Calculated properties

According to DFT (r2SCAN), AlGa2Sc [P-3m1] has a computed band gap of 0.00 eV.
At the DFT (PBEsol) level, C8Sc3V7 [I4/m] shows a volume of 10.7 Å³ per atom.